First-principles data

formula & symmetry & theory & electron effective mass m* [m₀] \\
\hline
V₂KRbCs₂O₇ & C2/m & r2SCAN & 4.20 \\
Ti2Pt2SnGe & Pm & r2SCAN & 0.78 \\
Na₃Ca₄P₃O₁₅Te & P6₃ & r2SCAN & 2.20 \\
AuSeO₃ & P1̄ & r²SCAN+rVV10 & 2.60 \\
BiPbKBr₆ & P3̄1c & r²SCAN+rVV10 & 0.70 \\
manganese(II) hydrogen sulfate & P2₁/c & r²SCAN+U & 0.58 \\
C₈H₉N₃ & P2₁/c & r²SCAN+rVV10 & 3.90 \\
Sr2RhH7 & C2/c & r2SCAN & 1.60 \\